BLYP predicts that Pb1 S1 Se1 Zn1 (R3m, no. 160) has an E_form of -0.7 eV atom⁻¹. PET-OMAD-S+D3(BJ) (machine-learned potential) gives Ga1 Hg4 O8 V1 (F222, no. 22) (sheared by +5.4% between the [001] and [010] axes) a strain energy per atom of 0.589 meV atom⁻¹ and a shear stress of 0.270 GPa. GGA-PBEsol predicts that Hf1 Mg1 Zr2 (Pmm2, no. 25) (P = 6 GPa) has a computed energy band gap of 0.0 eV. PBE+D3(BJ) predicts that La1 Nb1 S4 (Cm, no. 8) (P = 0.5 GPa) has a longest Nb–X distance (X = first-shell neighbor) of 2.570 Å and a volume change of -1.479 %.